compound, symmetry, case, functional, E_f (close antisite pair) [eV]
MnSn2, I4/mcm, "Mn and Sn on each other's sites, charge: 0", DFT (r2SCAN), 1.66